Calculated properties

ordered LaMo₀.₅W₀.₅N₃ (space group Pm) by DFT-LDA → cell volume per atom 12 Å^3/atom
Ca2SnGeS4 (space group P2/m) by SevenNet-l3i5 (machine-learned potential) → formation energy per atom -1.1 eV per atom
BaCa2Bi2 (space group P-3m1) by r2SCAN meta-GGA → K_0 29 GPa
CaLaAuIn (space group F4̄3m) by MACE-MPA-0 (machine-learned potential) → cell volume per atom 28 Å^3/atom
Cs₂CaTe₂ (space group Ibam) by HSE12 → calculated E_g 3.2 eV
ZnLaYAl (space group F4̄3m) by MS1 → calculated E_g 0.0 eV
Sc₄S (space group R3̄m), at a pressure of 1 GPa by DFT-LDA → cell volume per atom 21 Å^3/atom
Mg₂Cd₄S₃Se₃ (space group P3m1), at a pressure of 1.5 GPa by r2SCAN meta-GGA → wavenumber of the lowest-lying optical phonon at the Brillouin zone centre (negative if imaginary) 23.23 cm^-1, average high-frequency dielectric constant 5.166, orientationally averaged refractive index in the long-wavelength limit 2.273
TaSi₅Mo₂Ru₄ (space group I4/mmm) by DFT-LDA → cell volume per atom 13 Å^3/atom
NbZnPt₂ (space group P4/mmm) by TM → cell volume per atom 15 Å^3/atom
Pd₂PtIn₃ (space group P3̄m1) by HSE12s → calculated E_g 0.0 eV
V3S2 (space group I4/mmm), at 1.5 GPa by r2SCAN+D3(BJ) → ΔV/V_0 -2.200 %
NaLaTe2 (space group R-3m) by OFR2 → cell volume per atom 33 Å^3/atom
Zr₃AuAl₃Si₂ (space group P6̄2m) by HSE06 hybrid DFT → cell volume per atom 17 Å^3/atom
ordered BeCdSe₁.₅S₀.₅ (space group Cm), in the unit cell of Be₂Zn₂Se₃S by r2SCAN meta-GGA → calculated smallest valence-to-conduction band gap at the same k-point 2.506 eV
SrAuCuGe2 (space group I-4m2) by DFT-LDA → cell volume per atom 19 Å^3/atom
Ag₂Cu₃ (space group C2/m) by r2SCAN+rVV10 → N(E) within ~0.2 eV of E_F 0.272 states/eV per atom
MgVO₃ (space group Cmcm), -3% axial strain along [001] at fixed cross-section by DFT (PBEsol) → net spin moment 0.2 μ_B/atom
InSbS₂ (space group P4/mmm) by DFT-LDA → formation energy per atom -0.4 eV per atom
KTaF₆ (space group P4₂/mcm) by r2SCAN meta-GGA → cell volume per atom 17 Å^3/atom
FePt (space group Amm2) by OFR2 → net spin moment 1.7 μ_B/atom [experiment: FePt (L1_0, P4/mmm): saturation moment per atom 1.7 μB (approximate value, magnetometry)]
LuScS₂Br₂ (space group Pmm2) by optB88-vdW → cell volume per atom 27 Å^3/atom
MgCN₂ (space group R3̄m), uniaxially strained by +0.5% along [0001] by r2SCAN meta-GGA → calculated E_g 4.2 eV
Ta₂VMo₂ (space group R3̄m) by SCAN+rVV10 → N(E) within ~0.2 eV of E_F 0.749 states/eV per atom
ordered Ga₀.₆Al₀.₄As₀.₆P₀.₄ (space group Cm), [001], [010] shear strain component = +2.25% by r2SCANh → calculated E_g 2.1 eV
La₂Pd₂GaAs (space group P6̄m2) by PET-OMAD-S (machine-learned potential) → G_H 13.91 GPa, polycrystalline Young's modulus (Hill) 39.47 GPa, C11 131.2 GPa, C12 107.6 GPa, C13 62.33 GPa, C33 75.36 GPa
CdIn₂S₄ (space group I4̄2m), [001], [100] shear strain component = +3% by r2SCAN meta-GGA → strain-induced change in total energy 1.546 meV atom⁻¹, σ_shear 0.637 GPa
TiPd₂In (space group Fm3̄m) by r2SCAN meta-GGA → C44 68.08 GPa, ν_VRH 0.403
GaAl₄N₂P₃ (space group I4̄m2), (001) in-plane biaxial strain of -0.8% by HISS+SOC → calculated E_g 0.9 eV
Ag₂ZnSnS₄ (space group I4̄2m) by B3LYP → calculated E_g 1.6 eV
LiTaO₂ (space group P6₃/mmc) by WC → harmonic mean of the directional hole effective masses 0.662 m_e
ordered In₀.₈Al₀.₂P (space group Imm2) by r2SCAN meta-GGA → formation energy per atom -0.4 eV per atom